HSE06 on r²SCAN geometries gives an O atom (bonded to 2 In and 1 Zn; to 3 In and 1 Zn without the defect; 2.92 Å from the defect) at interstitial H (charge -1; as a hydroxyl; nearest metals In at 2.6 Å, Zn at 2.7 Å, In at 2.7 Å, Ga at 3.0 Å and Ga at 3.1 Å) in reduced-density amorphous InGaZnO<sub>4</sub> (ρ = 4.75 g cm⁻³) (remark: such values missed their lab check; a learned potential made the glass; metals trap two of the electrons, and in HSE06 such forms are almost never as stable as charge +1; the sign means little, as η is near 1) a NQCC C_Q for ¹⁷O of 5.01 MHz.